Compound  Symmetry  Case  Theory  Remark  Result
ScNi3Ga2  P63/mmc  -  PET-OMat-S (machine-learned potential)  -  wavenumber of the lowest-lying optical phonon at the Brillouin zone centre (negative if imaginary) 73.02 cm-1
CaPbZn2O2S2  P3m1  -  rev-vdW-DF2  -  wavenumber of the lowest-lying optical phonon at the Brillouin zone centre (negative if imaginary) 46.79 cm-1
Y3Ag4Al2  C2/m  -  HSE06 hybrid DFT  -  wavenumber of the lowest-lying optical phonon at the Brillouin zone centre (negative if imaginary) 40.87 cm-1
Pb4SSe2Te  P4/mmm  -  MACE-MPA-0 (machine-learned potential)  -  wavenumber of the lowest-lying optical phonon at the Brillouin zone centre (negative if imaginary) -65.87 cm-1
RhAl3  P63/mmc  -  DFT-LDA  -  wavenumber of the lowest-lying optical phonon at the Brillouin zone centre (negative if imaginary) 88.44 cm-1
Ge3Bi6SbAs2  C2/m  -  PET-MAD-S 1.6 (machine-learned potential)  -  wavenumber of the lowest-lying optical phonon at the Brillouin zone centre (negative if imaginary) -112.7 cm-1
Li2CsICl2  I-42m  -  PET-MAD-S 1.6 (machine-learned potential)  -  wavenumber of the lowest-lying optical phonon at the Brillouin zone centre (negative if imaginary) 35.58 cm-1
C12H16Cl4N2O6Pt  P-1  P = 8 GPa  r2SCAN+D3(BJ)  -  wavenumber of the lowest-lying optical phonon at the Brillouin zone centre (negative if imaginary) 65.80 cm-1
carbon dioxide (CO2)  Pnma  -  HSE06+D3  -  wavenumber of the lowest-lying optical phonon at the Brillouin zone centre (negative if imaginary) 51.39 cm-1
In2Zn2O5  P-3m1  -  rev-vdW-DF2  -  wavenumber of the lowest-lying optical phonon at the Brillouin zone centre (negative if imaginary) 39.04 cm-1
Sc4Ru3Pd  Cmmm  -  PET-OMat-S (machine-learned potential)  -  wavenumber of the lowest-lying optical phonon at the Brillouin zone centre (negative if imaginary) 117.6 cm-1
Ag3HfF7  R3m  -  PET-MAD-S 1.6 (machine-learned potential)  -  wavenumber of the lowest-lying optical phonon at the Brillouin zone centre (negative if imaginary) 52.84 cm-1
Be4ZnS5  I-4m2  -  PET-OMat-S+D3(BJ) (machine-learned potential)  -  wavenumber of the lowest-lying optical phonon at the Brillouin zone centre (negative if imaginary) 93.07 cm-1
In2SnI4  C2/m  -  PET-OMat-S (machine-learned potential)  -  wavenumber of the lowest-lying optical phonon at the Brillouin zone centre (negative if imaginary) 26.08 cm-1
ZrPd3Ge4  Pm  -  MACE-MPA-0 (machine-learned potential)  doubtful: it relaxed to a cell whose proportions differ from the given one's by over 8%  wavenumber of the lowest-lying optical phonon at the Brillouin zone centre (negative if imaginary) 65.28 cm-1
Li4UO5  I4/m  ε_biax = +2.25% in the (001) plane, all other strains zero  r2SCAN meta-GGA  -  wavenumber of the lowest-lying optical phonon at the Brillouin zone centre (negative if imaginary) 118.8 cm-1; mean electronic dielectric constant ε∞ 3.886; zero-frequency electronic refractive index (directional average) 1.971; ne − no 0.063
Ta7Ru  Im-3m  -  PET-OMat-S (machine-learned potential)  -  wavenumber of the lowest-lying optical phonon at the Brillouin zone centre (negative if imaginary) 78.04 cm-1
Sc2TaMn2  Cmmm  -  MACE-MPA-0 (machine-learned potential)  -  wavenumber of the lowest-lying optical phonon at the Brillouin zone centre (negative if imaginary) 35.04 cm-1
MgLiCuSnSTe3  P1  -  SevenNet-0 (machine-learned potential)  -  wavenumber of the lowest-lying optical phonon at the Brillouin zone centre (negative if imaginary) 47.18 cm-1
NiTl2F6  P-3m1  -  DFT (PBEsol)  -  wavenumber of the lowest-lying optical phonon at the Brillouin zone centre (negative if imaginary) 41.75 cm-1
Mg2In6N  Fm-3m  -  PET-MAD-S 1.6 (machine-learned potential)  -  wavenumber of the lowest-lying optical phonon at the Brillouin zone centre (negative if imaginary) -64.57 cm-1
HfCo7  P-6m2  -  MACE-MPA-0 (machine-learned potential)  -  wavenumber of the lowest-lying optical phonon at the Brillouin zone centre (negative if imaginary) 76.22 cm-1
PtCo2PdNi4  Pmmm  -  MACE-MPA-0 (machine-learned potential)  -  wavenumber of the lowest-lying optical phonon at the Brillouin zone centre (negative if imaginary) 103.0 cm-1
MoAlGe  I4mm  -  HSE06 hybrid DFT  -  wavenumber of the lowest-lying optical phonon at the Brillouin zone centre (negative if imaginary) 212.0 cm-1